First-principles data

According to r2SCAN, intermetallic FeRh4CuGa2 (P4/mmm) has a magnetic moment of 0.61 μB/atom.
At the r2SCAN level, the silver gold antimonide Ag7Au4Sb (C2/m) shows a CIE 1976 lightness of 90, a colour parameter a* of -2, a CIELAB yellow-blue coordinate b* of 10 and a chroma C* of 10.
At the r2SCAN shifted to the HSE06 gap level, Ba5Ta2O11 (C2/c) shows a direct optical absorption onset E_onset at 1 μm⁻¹ of 5.10 eV, a calculated optical absorption onset relative to Eg of 0.45 eV, a direct optical absorption onset E_onset at 10 μm⁻¹ of 6.14 eV, an α at 589 nm (direct transitions only) of 0.00 per μm and a η_max of an ideal 0.5 μm thick solar cell (direct transitions only) of 0.0 %.
According to r2SCAN, intermetallic CaRh2 (P6_3/mmc) has a maximum ρλ over the transport axes of 17.0 ×10⁻¹⁶ Ω m².
According to r2SCAN+rVV10, As8Te9 (R-3m) has an orbital-resolved DOS at EF for As 4s (eV⁻¹ per As atom) of 0.003, an orbital-resolved DOS at EF for As 4p (eV⁻¹ per As atom) of 0.036, an orbital-resolved DOS at EF for Te 5s (eV⁻¹ per Te atom) of 0.003 and an orbital-resolved DOS at EF for Te 5p (eV⁻¹ per Te atom) of 0.020.
At the r2SCAN+rVV10 level, the barium cadmium phosphide Ba2Cd2P3 (C2/m) shows an electron density-of-states effective mass of 0.59 m₀, a conduction-band effective DOS at room temperature of 1.1e+19 per cm³, an E_CB2 − E_CB1 of 0.16 eV, a hole eff. mass of 0.51 m₀, a hole density-of-states effective mass of 1.2 m₀ and a valence-band effective DOS at room temperature of 3.4e+19 per cm³.
According to r2SCAN+rVV10, C28H26N4O8 (P-1) has a me* at 8° from [110] of 8.2 m₀ and a me* at 19° from [1−10] of 13 m₀.
According to r2SCAN, intermetallic MnCu8Zn6 (R-3) has a Fermi-level density of states of 0.29 per eV per atom.
At the r2SCAN+rVV10 level, intermetallic Sc5In2Bi2 (Cmce) shows a N(EF) with SOC of 0.53 per eV per atom.
According to r2SCAN, the calcium rhodium copper germanide CaRhCuGe2 (I-4m2) has a maximum ρλ over the transport axes of 12.8 ×10⁻¹⁶ Ω m².
At the r2SCAN level, the lanthanum palladium silicide La3PdSi3 (C2/m) shows a C44 of 48.8 GPa, a C55 of 38.3 GPa, a C66 of 36.1 GPa, a C15 of 5.4 GPa, a C25 of 4.7 GPa and a C35 of 12.1 GPa.
At the HSE06 level, the yttrium zirconium sulfide Y2ZrS5 (Cmcm) shows a calculated Eg of 2.56 eV.